DFT results

Y2PtP (space group Amm2)
functional: DFT (r2SCAN)
mass density: 7.744 g/cc
average nearest-neighbor distance ⟨d_NN⟩: 2.842 Å
a: 4.174 Å
lattice constant b: 3.914 Å
c lattice constant: 10.60 Å
mean Y-site bond distance (CN = 13): 3.292 Å

Ti₄MoCu₃ (space group #99)
functional: DFT (r2SCAN)
mass density: 6.809 g/cc
average nearest-neighbor distance ⟨d_NN⟩: 2.613 Å
a: 4.471 Å
c lattice constant: 5.833 Å
mean Mo-site bond distance (CN = 14): 2.826 Å

HfZr₂Zn₃Al₆ (space group #12)
functional: DFT (r2SCAN)
mass density: 5.998 g/cc
average nearest-neighbor distance ⟨d_NN⟩: 2.849 Å
a: 9.870 Å
lattice constant b: 5.753 Å
c lattice constant: 7.011 Å
β angle of the conventional unit cell: 90.72 degrees

BeCdSn₂Sb₄ (space group #121)
functional: DFT (r2SCAN)
mass density: 5.608 g/cc
average nearest-neighbor distance ⟨d_NN⟩: 2.600 Å
a: 6.356 Å
c lattice constant: 12.40 Å
⟨d_NN⟩ for Sb: 2.461 Å

ordered ReS₀.₅Te₁.₅ (space group #164)
functional: r2SCAN+rVV10
mass density: 9.139 g/cc
average nearest-neighbor distance ⟨d_NN⟩: 2.592 Å
a: 3.538 Å
mean Re-site bond distance (CN = 6): 2.615 Å

YInSc2Al2N6 (space group Cm)
functional: hybrid DFT (HSE06)
mass density: 5.405 g/cc
average nearest-neighbor distance ⟨d_NN⟩: 2.130 Å
a: 10.42 Å
lattice constant b: 3.161 Å
c lattice constant: 8.900 Å
β angle of the conventional unit cell: 115.2 degrees

ordered TiS₁.₅Se₀.₅ (space group #164)
functional: r2SCAN+D3(BJ)
mass density: 3.791 g/cc
average nearest-neighbor distance ⟨d_NN⟩: 2.438 Å
a: 6.862 Å
c lattice constant: 5.819 Å
mean Ti-site bond distance (CN = 6): 2.448 Å

Sc₂FeCuCo₄C₂ (space group #139)
functional: DFT (PBEsol)
mass density: 7.159 g/cc
average nearest-neighbor distance ⟨d_NN⟩: 2.045 Å
a: 5.319 Å
c lattice constant: 7.692 Å
avg. distance from Fe to its 2 NNs: 1.886 Å
avg. distance from Cu to its 2 NNs: 1.960 Å

BaSr₂WO₆ (space group #12)
functional: DFT (r2SCAN)
mass density: 6.185 g/cc
average nearest-neighbor distance ⟨d_NN⟩: 2.107 Å
a: 10.23 Å
lattice constant b: 5.970 Å
c lattice constant: 6.102 Å
β angle of the conventional unit cell: 121.4 degrees

NbCu (space group #63)
functional: DFT (PBEsol)
mass density: 8.953 g/cc
average nearest-neighbor distance ⟨d_NN⟩: 2.551 Å
a: 2.596 Å
lattice constant b: 10.50 Å
c lattice constant: 4.259 Å
mean Cu-site bond distance (CN = 11): 2.678 Å

In₅AlP₄As₂ (space group #156)
functional: DFT (r2SCAN)
mass density: 4.647 g/cc
average nearest-neighbor distance ⟨d_NN⟩: 2.436 Å
a: 4.158 Å
c lattice constant: 20.88 Å
mean In-site bond distance (CN = 4): 2.644 Å

TaNiCuSi₂ (space group #119)
functional: DFT (r2SCAN)
mass density: 9.228 g/cc
average nearest-neighbor distance ⟨d_NN⟩: 2.372 Å
a: 3.551 Å
c lattice constant: 10.25 Å
mean Ta-site bond distance (CN = 16): 2.937 Å